First-principles data

DFT (PBEsol) predicts that rhombohedral MgPb$_3$S$_3$Se (space group R3m, No. 160) (remark: without LO-TO splitting) has a highest zone-center phonon frequency of 266 cm-1.